First-principles data

With r²SCAN, we obtain for neutral v(Ga) in GaCu2Ni5 (space group I4/mmm, #139) (32-atom cell) an electronic DOS in a window of about ±0.4 eV centered on the Fermi energy of 0.821 states/eV per atom, a spin polarisation of the electronic states near the Fermi level of -48.46 %, a total spin moment ms of the cell of 7.869 μ_B and a largest on-site spin moment of 0.597 μ_B.

Calculations on NpH3 (space group P-3m1, #164) with PBEsol+D3(BJ)-ATM yield an electronic DOS in a window of about ±0.4 eV centered on the Fermi energy of 1.086 states/eV per atom and a largest on-site spin moment of 2.738 μ_B.

With LAK, we obtain for neutral v(Pt) (next to 8 Al and 2 Cu) in Al8CuPt2Ru (space group P422, #89) (24-atom cell) an electronic DOS in a window of about ±0.4 eV centered on the Fermi energy of 0.393 states/eV per atom.

Calculations on C15b Ni5Hf with rVV10 yield an electronic DOS in a window of about ±0.4 eV centered on the Fermi energy of 1.308 states/eV per atom and a largest on-site spin moment of 0.002 μ_B.

Calculations on HgAu2Li2Hf (space group Cm, #8) with GGA-PBEsol yield an electronic DOS in a window of about ±0.4 eV centered on the Fermi energy of 0.380 states/eV per atom, an arithmetic mean of the Voigt and Reuss shear moduli of 24.79 GPa, an isotropic Young's modulus in the Voigt–Reuss–Hill (VRH) scheme of 66.53 GPa, a frequency of the highest optical mode at Γ in the computed cell of 396.2 1/cm, a Poisson's ratio (Hill) of 0.342 and a longitudinal wave velocity of the polycrystalline aggregate of 2.865 km s⁻¹.

Calculations on neutral v(Hf) (site 2 of 4) in TaHf4C3N2 (space group Cm, #8) (30-atom cell) with MGGAC yield an electronic DOS in a window of about ±0.4 eV centered on the Fermi energy of 0.177 states/eV per atom.

With BEEF-vdW, we obtain for F substituting for S in 2H-NbS2 (space group P63/mmc) (1 in 16) (remark: doubtful: the cells may differ in a second way, such as a distortion that only some of them made, so their differences needn't come from the stated change) an electronic DOS in a window of about ±0.4 eV centered on the Fermi energy of 0.627 states/eV per atom.

With HSE12s, we obtain for N substituting for C in Nb4AuSiC2 (space group P-6m2) (1 in 8) an electronic DOS in a window of about ±0.4 eV centered on the Fermi energy of 0.380 states/eV per atom.

Calculations on Co(Ni) (9-fold site) in a sheet of Ni2TaTe3 (1 in 12) with r²SCAN yield an electronic DOS in a window of about ±0.4 eV centered on the Fermi energy of 0.578 states/eV per atom.

With r²SCAN, we obtain for neutral v(Rh) in Ag2RhMg3 (space group P-3m1, #164) (48-atom cell) an electronic DOS in a window of about ±0.4 eV centered on the Fermi energy of 0.315 states/eV per atom.

Calculations on neutral Mo(i) in Mo2TiWSe8 (space group Pmm2, #25) (24-atom cell) with optB88-vdW (remark: doubtful: the average over energy may be far from the value at the Fermi level itself, and can even change the other way) yield an electronic DOS in a window of about ±0.4 eV centered on the Fermi energy of 0.121 states/eV per atom.

Calculations on Ta(Zr) (14-fold site) in Ga2CoZr6 (space group P-62m, #189) (16.7% Ta) with r2SCAN+SOC yield an electronic DOS in a window of about ±0.4 eV centered on the Fermi energy of 0.949 states/eV per atom.

Calculations on a neutral Ga vacancy (site 5 of 5) in Y2PdGa7 (space group P-4m2) (30-atom cell) with HSE yield an electronic DOS in a window of about ±0.4 eV centered on the Fermi energy of 0.271 states/eV per atom.

Calculations on Zn substituting for Si in Fe3Al2Si (space group P-3m1) (1 in 9) with r²SCAN (remark: doubtful) yield an electronic DOS in a window of about ±0.4 eV centered on the Fermi energy of 0.562 states/eV per atom, a spin polarisation of the electronic states near the Fermi level of -32.56 %, a total spin moment ms of the cell of 16.4 μ_B and a largest on-site spin moment of 1.959 μ_B.

With TPSS, we obtain for MoHfN (space group P3m1, #156) an electronic DOS in a window of about ±0.4 eV centered on the Fermi energy of 0.357 states/eV per atom.

Calculations on a neutral Nb-on-Ta antisite (8-fold site) in Ta3NbMo2 (space group P4/mmm) (24-atom cell) with HSE yield an electronic DOS in a window of about ±0.4 eV centered on the Fermi energy of 0.834 states/eV per atom.

Calculations on neutral v(La) (site 1 of 2) in SnLaMg (space group P63/mmc, #194) (36-atom cell) with HSE yield an electronic DOS in a window of about ±0.4 eV centered on the Fermi energy of 0.439 states/eV per atom.

Calculations on FeMn3Nb4 (space group Pmmm, #47) with BEEF-vdW yield an electronic DOS in a window of about ±0.4 eV centered on the Fermi energy of 0.662 states/eV per atom, a spin polarisation of the electronic states near the Fermi level of 26.73 % and a largest on-site spin moment of 1.016 μ_B.

With r²SCAN, we obtain for neutral v(Pd) (site 1 of 2) in InPd6Sb (space group P-6m2, #187) (24-atom cell) an electronic DOS in a window of about ±0.4 eV centered on the Fermi energy of 0.404 states/eV per atom.

With BLYP, we obtain for neutral v(Ta) (site 1 of 2) in Ta3Sr2NaO9 (space group P-3m1, #164) (30-atom cell) an electronic DOS in a window of about ±0.4 eV centered on the Fermi energy of 0.404 states/eV per atom.

With GGA-PBEsol, we obtain for Cu(Pd) in AuPdTi6 (space group Pm-3, #200) (1 in 4) an electronic DOS in a window of about ±0.4 eV centered on the Fermi energy of 1.186 states/eV per atom.

With GGA-PBEsol, we obtain for neutral v(Ta) (site 1 of 2) in TaSi2C3 (space group Cm, #8) (36-atom cell) an electronic DOS in a window of about ±0.4 eV centered on the Fermi energy of 0.189 states/eV per atom.

With HSE, we obtain for Sb(S) in Ti2S3 (space group R-3, #148) (1 in 18) an electronic DOS in a window of about ±0.4 eV centered on the Fermi energy of 0.370 states/eV per atom.

With LDA, we obtain for neutral Y(i) in ScYSe2 (space group P4/mmm, #123) (32-atom cell) (remark: doubtful: a label or description may not fit the structure that was computed) an electronic DOS in a window of about ±0.4 eV centered on the Fermi energy of 0.537 states/eV per atom.

With vdW-DF-cx, we obtain for neutral Au(i) in Sn3Au (space group C2, #5) (32-atom cell) an electronic DOS in a window of about ±0.4 eV centered on the Fermi energy of 0.424 states/eV per atom.

Calculations on Ni5CuTe8 (space group I-4m2, #119) with r2SCAN+rVV10 yield an electronic DOS in a window of about ±0.4 eV centered on the Fermi energy of 0.593 states/eV per atom.

Calculations on Re(Fe) in α-FeSi2 (1 in 8) with AM05 yield an electronic DOS in a window of about ±0.4 eV centered on the Fermi energy of 0.345 states/eV per atom.

With r²SCAN, we obtain for Ti2Zr2As4Te3Se (space group C2, #5) an electronic DOS in a window of about ±0.4 eV centered on the Fermi energy of 0.218 states/eV per atom and an E_mix (ref. ZrTiAs2Te2 and ZrTiAs2Se2, both Imm2) of 16.67 meV per atom.

Calculations on Nb(Zr) in TiZrHf2N4 (space group P4/mmm, #123) (1 in 4) with r2SCAN+SOC yield an electronic DOS in a window of about ±0.4 eV centered on the Fermi energy of 0.366 states/eV per atom.

With r²SCAN, we obtain for neutral v(Cu) (site 2 of 2) in Cu2AgI4 (space group I-4, #82) (35-atom cell) an electronic DOS in a window of about ±0.4 eV centered on the Fermi energy of 0.854 states/eV per atom.

With r2SCAN+D3(BJ), we obtain for Bi(Sn) (site 2 of 2) in Sn2NbZrS8 (space group Pm, #6) (1 in 8) an electronic DOS in a window of about ±0.4 eV centered on the Fermi energy of 0.186 states/eV per atom.

With HSE, we obtain for La(Eu) in EuCsF3 (space group Pm-3m, #221) (1 in 8) (remark: doubtful) an electronic DOS in a window of about ±0.4 eV centered on the Fermi energy of 0.061 states/eV per atom and a spin polarisation of the electronic states near the Fermi level of 4.48 %.